DFT results

Crystal; Space group; Case; Theory; Remark; Calculated largest Eg near the Fermi energy [eV]; Calculated E_LUMO − E_HOMO [eV]
monoclinic Ag3ScAs2O7N; Cm; closely spaced impurity pair; GW (G0W0@r2SCAN); doubtful; 0.895; 0.895